CuCd₂GaTe₄ (I4̄2m, #121) was studied in GGA-PBEsol, where its formation enthalpy equals -0.30 eV/atom.
HfPdMnGa (F4̄3m, #216) was studied in GGA-PBEsol, where its formation enthalpy equals -0.37 eV/atom.
PuPt2 (Fd-3m) was studied in GGA-PBEsol, where its formation enthalpy equals -0.93 eV/atom. Experimentally, it has a formation enthalpy of -190 kJ/mol, or -0.656 eV/atom (298 K, Knudsen effusion mass spectrometry).
Within OFR2, CrFe₃Te₄ (P4̄3m, #215) (remark: doubtful) is found to have a formation enthalpy of 0.08 eV/atom.
Within r²SCAN, Mg₃Y₂Lu₂Co₂ (C2/m, #12) (C2/m order with 42% unlike pairs) is found to have a formation enthalpy of -0.10 eV/atom.
Zr₅Cd₂C₃ (R3̄m, #166) was studied in TM, where its formation enthalpy equals -0.70 eV/atom.
Within r²SCAN, ScFeAl₂ (Cmcm, #63) (spins ferromagnetic) (remark: doubtful: it includes the strain energy of another functional's geometry) is found to have a formation enthalpy of -0.32 eV/atom.
LaRhTl₄Si₂ (P4/mmm, #123) was studied in HSE, where its formation enthalpy equals -0.11 eV/atom.
HfCr₄In₃ (P4/mmm, #123) was studied in AM05 (remark: doubtful: it includes the strain energy of another functional's geometry), where its formation enthalpy equals 0.36 eV/atom.
Ti₂V₂C₃ (R3m, #160) was studied in GGA-PBEsol, where its formation enthalpy equals -0.66 eV/atom.
Within r²SCAN, LaAlSiO5 (C2/c) is found to have a formation enthalpy of -3.46 eV/atom.
In₃Ga₂SbAs₄ (Cm, #8) was studied in SCAN+rVV10, where its formation enthalpy equals -0.26 eV/atom.
Rh2Co (C2/m) was studied in GGA-PBEsol, where its formation enthalpy equals 0.06 eV/atom.
SrNi₂Sn₂ (I4/mmm, #139) was studied in GGA-PBEsol, where its formation enthalpy equals -0.42 eV/atom.
Within DFT-LDA, MgCdHg₄Se₂Te₄ (C2, #5) (remark: doubtful: it includes the strain energy of another functional's geometry) is found to have a formation enthalpy of -0.21 eV/atom.
Within SCAN+rVV10, TaIr (P4/nmm) is found to have a formation enthalpy of -0.43 eV/atom.